Simulation summary

| Formula | Symmetry | Method | Result |
|---|---|---|---|
| C8H10O4 | P-1, #2 | HSE06 | computed lowest direct bandgap 5.38 eV; computed E_gap with SO coupling 5.37 eV |
| RbCrMo2O8 | P-3m1 | HSE06 | computed lowest direct bandgap 4.34 eV |
| Na2CaHgSb2 | Pmc2_1, #26 | HSE06 | computed lowest direct bandgap 0.46 eV; computed E_gap with SO coupling 0.28 eV; computed SOC-corrected minimum direct gap 0.28 eV |
| NaTiIO6 | P-31c, #163 | HSE06 | computed lowest direct bandgap 4.04 eV; computed E_gap with SO coupling 3.87 eV; computed SOC-corrected minimum direct gap 4.04 eV |
| La3Co2ScO9 | P-3m1, #164 | HSE06 | computed lowest direct bandgap 3.92 eV; computed E_gap with SO coupling 3.83 eV |
| AgPS3 | P4_2/mnm, #136 | HSE06 | computed lowest direct bandgap 2.71 eV; computed E_gap with SO coupling 2.51 eV |
| TlCdMoF7 | Cmcm, #63 | HSE06 | computed lowest direct bandgap 3.80 eV |
| CsSnBrF2 | Cm | r2SCAN+rVV10 | computed lowest direct bandgap 4.25 eV; computed E_gap with SO coupling 3.69 eV |